First-principles data

[PET-OMat-S (machine-learned potential)] CrCu3As2 (chromium copper arsenide) in P-4m2, no. 115: elastic constant C44 = 24.02 GPa, Poisson's ratio (Hill average) = 0.348